Simulation summary

When a surface Ti atom (bonded to H and 8 Si, and to C and Ga of the adsorbate; 0.1 Å above the adsorbate-free surface's top heavy atom) beside intact adsorbed GaEt3 on clean C54-TiSi<sub>2</sub>(001) (0.64 nm⁻² coverage) is calculated with r²SCAN on r²SCAN+rVV10 geometries (remark: the thin slab distorts; the surface is metastable, as it has a lower form; at best metastable, as a reacted form is lower), the Bader charge of Ti (ground state) is 1.32 e and the Bader charge of Ti (with the core hole, counting its charge) is 0.91 e.